Computed values

crystal; space group; case; method; remark; result; observed
Rb2MnI6; Fm-3m; -; AM05+U; -; net spin moment 0.40 μB per atom; -
3C-silver; -; (311) slab, 15.9 Å slab; DFT-HSE06; -; vacuum work function 3.98 eV; Ag (Fm-3m): work function 4.3 eV (bulk)
Sc8TiC6; P1, no. 1; far configuration; DFT-PBEsol; -; "mean density of states in a window of roughly ±0.4 eV centred on E_F 0.679 states/eV per atom; energy of the pair relative to the two isolated defects -0.046 eV"; -
BaRuCoO5; C2/c; (010) surface, 9.3 Å film; WC; doubtful; net spin moment 0.25 μB per atom; -
BaIrGa2; R-3m, no. 166; -; DFT-PBEsol; -; Θ_D (elastic) 220.8 K; -
Ga5Ge; Cmmm, no. 65; (010) slab, 11.9 Å slab; vdW-DF3-opt2; -; vacuum work function 4.45 eV; -
HfRhCoGa; F-43m; -; MACE-MPA-0 (machine-learned potential); -; "polycrystalline longitudinal elastic wave velocity v_l 4.863 km/s; isotropic aggregate V_S 2.232 km/s; Θ_D (elastic) 306.4 K"; -
Ga2PAs; P2_1/m, no. 11; -; DFT-HSE06; -; hole eff. mass (directional harmonic avg.) 0.201 m_0; -
Nb2VSi2; P4/mbm, no. 127; neutral vacant Si site, 30-atom cell, μ_i = μ_i(pure element); MACE-MPA-0 (machine-learned potential); -; formation energy E_f 2.69 eV; -
CdHg2STe2; Imm2; (100) surface, 8.9 Å film; SCAN+rVV10; -; ionization potential 5.28 eV; -
TiCuGeSi; P4/nmm, no. 129; (100) slab, 3.6 Å slab; DFT (LDA); doubtful: it includes the strain energy of another functional's geometry; surface formation energy 1.74 J/m2; -
HfIrCoAl; F-43m, no. 216; (110) slab, 4.3 Å slab; HISS; -; "mean density of states in a window of roughly ±0.2 eV centred on E_F 0.289 states/eV per atom; spin polarisation of the electronic states near the Fermi level 15.72 %; maximum local spin moment 1.708 μ_B"; -
Pd2Ag5; C2/m, no. 12; -; DFT-HSE06; -; mean density of states in a window of roughly ±0.4 eV centred on E_F 0.220 states/eV per atom; -
YNi5B2; Immm; Zr substituting for Y, 1 in 4; r2SCAN+SOC; -; energy of substitution -0.05 eV; -
SrMgNiGa; R3m, no. 160; -; DFT-PBEsol; -; Θ_D (elastic) 266.6 K; -
galena (PbS); Fm-3m; (110) surface, 12.5 Å film; DFT-PBEsol; -; ionization potential 4.56 eV; PbS (Fm-3m): ionisation energy 5 eV (photoemission threshold)
Pd4AuIn3; P4/mmm, no. 123; neutral vacant In site (site 3 of 3), 32-atom cell, μ_i = μ_i(pure element); r2SCAN+SOC; doubtful: it includes the strain energy of another functional's geometry; formation energy E_f 1.28 eV; -
Ti3B2; P4/mbm, no. 127; vanadium atom occupying a Ti lattice site (12-fold site), 1 of 18 replaced; DFT-PBEsol; -; energy of substitution -0.21 eV; -
Sc4Ag2ZnGa; R-3m, no. 166; (11-20) slab, 9.5 Å slab; r2SCAN+SOC; -; mean density of states in a window of roughly ±0.2 eV centred on E_F 0.868 states/eV per atom; -
MgCoB; P4/nmm, no. 129; -; DFT-r2SCAN; -; "lattice parameter a 3.497 Å; cell length c 5.665 Å"; -
Pb2GeBr6; P-31m, no. 162; neutral Pb-on-Br antisite, 27-atom cell, μ_i = μ_i(pure element); r2SCAN+rVV10+SOC; doubtful; formation energy E_f 2.89 eV; -
MoRu4Al3; I4/mmm, no. 139; (100) slab, 10.6 Å slab; r2SCAN+SOC; doubtful: it includes the strain energy of another functional's geometry; surface formation energy 2.64 J/m2; -
ZrTiN2; P-3m1, no. 164; neutral Ti-on-Zr antisite (site 2 of 2), 48-atom cell, μ_i = μ_i(pure element); DFT-HSE06; doubtful: it includes the strain energy of another functional's geometry; formation energy E_f 0.28 eV; -
HfZr2TiN4; P-6m2; (11-20) surface, 7.7 Å film; HISS; -; calculated bandgap 0.00 eV; -
Ga2Se3S2; Cm, no. 8; -; DFT-r2SCAN; doubtful; conduction-band effective mass 0.31 m_0; -
L12 Ni3Sn; Pm-3m; Ca substituting for Ni, 8.33% Ca; DFT-HSE06; -; mean density of states in a window of roughly ±0.4 eV centred on E_F 0.376 states/eV per atom; -
ZrCoCu2; I4/mmm, no. 139; neutral interstitial B atom, 36 atoms per supercell; DFT (LDA); -; mean density of states in a window of roughly ±0.4 eV centred on E_F 0.443 states/eV per atom; -
MgPbF6; R-3, no. 148; In atom occupying a Pb lattice site, 1 of 4 replaced; MACE-MPA-0 (machine-learned potential); -; energy of substitution -0.18 eV; -
YCuSi; P6_3/mmc, no. 194; Sc atom occupying an Y lattice site, 1 of 8 replaced; DFT-HSE06; -; energy of substitution 0.44 eV; -
Pb2SnSTeSe; Cm, no. 8; -; DFT-PBEsol; -; excess enthalpy over a mechanical mixture of P3m1 Pb2SnSTe2 and P3m1 Pb2SnSSe2 13.29 meV atom⁻¹; -
YInAl2N4; I-4, no. 82; neutral vacant Y site, 40 atoms per supercell; DFT-r2SCAN; -; "average outward displacement of the defect's nearest neighbors 0.139 Å; largest atomic shift in the host crystal 0.139 Å"; -
FeAlGe; I4mm; As substituting for Ge, 1 in 9; DFT-r2SCAN; -; "lattice parameter a 3.169 Å; cell length c 7.818 Å; average distance from the impurity site to the 10 nearest atoms 2.598 Å; relative change in volume per atom 0.807 %"; -